{"formula": "Ge2Pt7V", "sg": "I4/mmm", "xc": "r2SCAN", "formation energy [eV/atom]": -0.5}
{"formula": "YRh5Sn2", "sg": "Immm", "xc": "r2SCAN", "magnetisation [T]": 0.064, "spin polarisation at Fermi level [%]": -11}
{"formula": "Ga4Sc2Zn3", "sg": "Cmce", "xc": "r2SCAN", "mean Bader basin volume (Sc) [Å³]": 12.6, "mean Bader basin volume (Zn) [Å³]": 16.1, "mean Bader basin volume (Ga) [Å³]": 19.3}
{"formula": "Al3Ni4Si", "sg": "P4/mmm", "xc": "r2SCAN", "formation energy [eV/atom]": -0.6}
{"formula": "ordered Ga1.5Al0.5O3", "sg": "P-1", "xc": "r2SCAN", "distance to the next valence band [eV]": 0.04}
{"formula": "YSc2In3", "sg": "P4/mmm", "xc": "r2SCAN", "bulk modulus [GPa]": 68}
{"formula": "CdCl2F2In2", "sg": "C2/m", "xc": "r²SCAN+rVV10", "nearest neighbours (Cd–F) [Å]": 2.28, "nearest neighbours (In–F) [Å]": 2.43, "nearest neighbours (Cd–Cl) [Å]": 2.59}
{"formula": "RbYHgTe3", "sg": "Cmcm", "xc": "r²SCAN+rVV10", "nearest neighbours (Hg–Te) [Å]": 2.79, "nearest neighbours (Y–Te) [Å]": 3.11, "nearest neighbours (Rb–Te) [Å]": 3.67}
{"formula": "Ca4NPSe", "sg": "Cmcm", "xc": "r2SCAN", "hole mass (along c) [m_e]": 0.44, "hole mass (along a) [m_e]": 0.47, "hole mass (along b) [m_e]": 1.1}
{"formula": "GdMgPt", "sg": "P-62m", "xc": "r2SCAN", "log moment slope with log volume": 0.03, "hydrostatic bulk modulus [GPa]": 88.3}
{"formula": "AlBBeO7Y2", "sg": "P2_1", "xc": "r2SCAN", "energy above hull [meV/atom]": 0.0, "cohesive energy [eV/atom]": 6.90, "density [g/cm³]": 4.44}
{"formula": "GaGeSe3", "sg": "P-31m", "xc": "r²SCAN+rVV10", "shear modulus [GPa]": 17.4, "Young's modulus [GPa]": 44.9, "Poisson ratio": 0.29, "density [g/cm³]": 5.30, "hydrostatic bulk modulus [GPa]": 27.0, "universal anisotropy index": 7.2}
{"formula": "Tl5Te2At", "sg": "I4/mcm", "xc": "r²SCAN+rVV10", "formation energy [eV/atom]": -0.4}
{"formula": "AcAgMg2", "sg": "Cmcm", "xc": "r2SCAN", "permittivity at 633 nm (ε1)": -13, "permittivity at 633 nm (ε2)": 23}
{"formula": "ordered IrGa0.5Al0.5", "sg": "Fm-3m", "xc": "r2SCAN", "plasma frequency [eV]": 4.59, "rms Fermi velocity [×10⁵ m/s]": 6.97, "resistivity times mean free path [×10⁻¹⁶ Ω m²]": 20.7}
{"formula": "Ga2Ru3Sc", "sg": "Cmmm", "xc": "r2SCAN", "mean Bader basin volume (Sc) [Å³]": 9.4, "mean Bader basin volume (Ru) [Å³]": 17.7, "mean Bader basin volume (Ga) [Å³]": 12.0}
{"formula": "Mg3Rh4Sn", "sg": "R-3m", "xc": "r2SCAN", "absorption of a small sphere in water (400 to 700 nm) [μm²/μm³]": 21, "absorption of a small sphere in water (700 to 1350 nm) [μm²/μm³]": 6.6}
{"formula": "Ca12Cu6In", "sg": "Im-3", "xc": "r2SCAN", "reflectance (450 nm) [%]": 51, "reflectance (550 nm) [%]": 66, "reflectance (633 nm) [%]": 61, "reflectance (650 nm) [%]": 61}
{"formula": "Al5Mn", "sg": "I4/mcm", "xc": "r2SCAN", "electrons per atom (filled shells, Mn 3d)": 6.0, "band centre from the Fermi level (filled shells, Mn 3d) [eV]": -2.05, "electrons per atom (filled shells, Al 3p)": 2.1, "band centre from the Fermi level (filled shells, Al 3p) [eV]": -3.68}
{"formula": "CeMgPd", "sg": "P-62m", "xc": "r2SCAN", "electrons per atom (filled shells, Ce 5d)": 2.4, "band centre from the Fermi level (filled shells, Ce 5d) [eV]": -1.94, "electrons per atom (filled shells, Ce 4f)": 1.2, "band centre from the Fermi level (filled shells, Ce 4f) [eV]": -0.31, "electrons per atom (filled shells, Pd 4d)": 9.4, "band centre from the Fermi level (filled shells, Pd 4d) [eV]": -3.40}
{"formula": "Tl3BiSc2Se6", "sg": "C2/m", "xc": "r²SCAN shifted to the HSE06 gap + spin-orbit coupling", "refractive index at 589 nm (at 9° from a)": 4.17, "refractive index at 589 nm (along b)": 4.23, "refractive index at 589 nm (nearly perpendicular to the ab plane)": 4.34}
{"formula": "GaLiSSe", "sg": "Cc", "xc": "r2SCAN", "hole mass (along c) [m_e]": 0.45, "hole mass (along b) [m_e]": 1.2, "hole mass (normal to the bc plane) [m_e]": 2.6}
{"formula": "Bi3O2Sr6", "sg": "I4/mmm", "xc": "r²SCAN+rVV10", "plasma frequency [eV]": 1.92, "rms Fermi velocity [×10⁵ m/s]": 2.90, "resistivity times mean free path [×10⁻¹⁶ Ω m²]": 42.3, "lowest plasma frequency [eV]": 1.14, "highest plasma frequency [eV]": 2.20, "resistivity times mean free path along best axis [×10⁻¹⁶ Ω m²]": 31.7}
{"formula": "Al5Sr2Zn12", "sg": "R-3m", "xc": "r2SCAN", "resistivity times mean free path along worst axis [×10⁻¹⁶ Ω m²]": 20.5}